Computed values

r²SCAN+rVV10 predicts that the removal of one surface atom as SiBr2(g) on clean p(2×2)-reconstructed Si(100) surface with asymmetric (buckled) dimers after uptake of 1.7 HBr/nm² (lateral cell area of 1.18 nm²) (remark: not checked against measurements; an upper bound) has a removal energy (at the easiest site found, with any ligands taken from the surface) of 5.72 eV.